{"compound": "S2Se2Sn7Te3", "space_group": "R-3m, no. 166", "method": "PET-OMat-S (machine-learned potential)", "remark": "without LO-TO splitting", "highest-frequency Γ mode without LO–TO splitting [cm^-1]": 200}
{"compound": "ordered Hf0.5Zr0.5Mn2", "space_group": "F-43m, no. 216", "method": "PBEsol", "lattice parameter along the a axis [Å]": 6.905, "calculated density [g/cm^3]": 9.874, "nearest-neighbor distance averaged over all atoms [Å]": 2.580}